Compound	Space group	Functional	Result
tetragonal CaY₂Cu	P4/mmm, #123	DFT-r2SCAN	ωp 2.87 eV; rms electron group velocity at EF 3.29 ×10⁵ m/s; resistivity–mean free path product (ρλ) 21.2 ×10⁻¹⁶ Ω m²; plasma frequency along the direction where it is lowest 2.71 eV; maximum plasma frequency 3.17 eV; electrical resistivity times electron mean free path (ρ·λ) for transport along the best axis 21.2 ×10⁻¹⁶ Ω m²
tetragonal Cs₂OsOCl₅	I4mm, #107	r2SCAN+rVV10	computed minimum direct energy gap 0.66 eV; computed energy gap including spin-orbit interaction 0.55 eV
orthorhombic Mo₂RhB₂	Immm, #71	DFT-r2SCAN	R(450 nm) 57 %; R(550 nm) 60 %; R(633 nm) 61 %; R(650 nm) 61 %
triclinic Li₈Pb₂Mn₂O₁₁	P1, #1	r2SCAN+U	average net Bader charge per Li atom 0.90 e; average net Bader charge per Pb atom 1.64 e; average net Bader charge per Mn atom 1.93 e; average net Bader charge per O atom -1.30 e
monoclinic CsUO₃F	P2₁/m, #11	r2SCAN + spin-orbit coupling	energy separation of the spin-split valence bands 0.00 meV; valence-band spin-splitting constant 0.00 eV Å; conduction-band spin splitting Δc 0.00 meV; SOC-induced spin-splitting parameter α (conduction band) 0.00 eV Å
hcp Mg	P63/mmc	DFT-r2SCAN	real part of the dielectric function at 633 nm -33; imaginary part of the dielectric function at 633 nm 8.2
triclinic Tl₂Pu₃TeO₁₂	P-1, #2	r2SCAN+U	principal component of the electric field gradient at the thallium site -18.0 ×10²¹ V/m²; η of the EFG at Tl 0.36; principal component of the electric field gradient at the tellurium site 13.8 ×10²¹ V/m²; η of the EFG at Te 0.45
tetragonal Zr₂TiAgC	P4/mmm, #123	DFT-r2SCAN	Zr 4d partial density of states at the Fermi level per eV per Zr atom 0.64; Ti 3d partial density of states at the Fermi level per eV per Ti atom 0.85; Ag 4d partial density of states at the Fermi level per eV per Ag atom 0.12; C 2p partial density of states at the Fermi level per eV per C atom 0.062